DFT results

We ran r²SCAN on YPtGa₅ in P4/mmm and found that its reflectance dip wavelength is 400 nm and its R_min at the reflectivity dip is 55 %.

When Sr₃Ga₂Ge₂ in C2/m is calculated with r²SCAN, the reflectance dip wavelength is 600 nm and the R_min at the reflectivity dip is 39 %.